According to r²SCAN+rVV10, a Si atom (in Cl5Si2; bonded to 2 Cl and Si, and to O of the surface) of the adsorbed product of the step O-H* + Si2Cl6 → O-Si(SiCl3)Cl2* + HCl (SiCl3 = trichlorosilyl) on Ge(100)-(2×1), with one OH and one H on each dimer, and every OH on the same side of the row (coverage 0.78 per nm²) (remark: the product may have lower forms) has a smallest bond length d(Si–Cl) of 2.05 angstrom, a max. Si-Cl bond distance of 2.06 angstrom, a r(Si-Si) of 2.32 angstrom, a Si(adsorbate)-O(surface) bond distance of 1.59 angstrom and a height above the topmost non-hydrogen atom of the adsorbate-free surface of 1.1 angstrom.
At the r²SCAN+rVV10 level, a Si atom (in Cl5Si2; bonded to 2 Cl and Si, and to Ge of the surface) of reacted Si2Cl6 (split into Cl5Si2 (on Ge) and Cl (on Si)) on bare Si<sub>0.5</sub>Ge<sub>0.5</sub>(100) slab with surface dimers buckled in a p(2 × 2) pattern (at a coverage of 0.82/nm²) (remark: one random arrangement of the alloy; other products may be lower) shows a smallest bond length d(Si–Cl) of 2.05 angstrom, a max. Si-Cl bond distance of 2.07 angstrom, a r(Si-Si) of 2.35 angstrom, a Si(adsorbate)-Ge(surface) bond distance of 2.36 angstrom and a height above the topmost non-hydrogen atom of the adsorbate-free surface of 1.7 angstrom.
At the r²SCAN+rVV10 level, a Si atom (bonded to 3 Cl and Si) of intact adsorbed Si2Cl6 on clean m-HfO<sub>2</sub>(001) (at a coverage of 0.95/nm²) (remark: the surface is metastable, as it has a lower form; at best metastable, as a reacted form is lower) shows a smallest bond length d(Si–Cl) of 2.03 angstrom, a max. Si-Cl bond distance of 2.19 angstrom, a r(Si-Si) of 2.41 angstrom and a height above the topmost non-hydrogen atom of the adsorbate-free surface of 2.3 angstrom.
At the r²SCAN+rVV10 level, a Si atom (in Cl5Si2; bonded to 2 Cl and Si, and to O of the surface) of the adsorbed product of the step O-H* + Si2Cl6 → O-Si(SiCl3)Cl2* + HCl (SiCl3 = trichlorosilyl) on hydroxylated hexagonal La2O3(0001), with 10.0 OH per nm² (coverage 0.83 per nm²) (remark: one of several forms of this termination; the surface is metastable, as it has a lower form; the product may have lower forms) shows a smallest bond length d(Si–Cl) of 2.09 angstrom, a max. Si-Cl bond distance of 2.10 angstrom, a r(Si-Si) of 2.35 angstrom, a Si(adsorbate)-O(surface) bond distance of 1.59 angstrom and a height above the topmost non-hydrogen atom of the adsorbate-free surface of 1.4 angstrom.
At the r²SCAN+rVV10 level, a Si atom (in Cl3Si; bonded to 3 Cl, and to S of the surface) of reacted SiCl4 (split into Cl3Si (on S and Zn) and Cl (on Zn)) on bare zinc-blende ZnS(110) (at a coverage of 0.82/nm²) (remark: other products may be lower) shows a smallest bond length d(Si–Cl) of 2.03 angstrom, a max. Si-Cl bond distance of 2.15 angstrom, a Si(adsorbate)-S(surface) bond distance of 2.03 angstrom and a height above the topmost non-hydrogen atom of the adsorbate-free surface of 2.8 angstrom.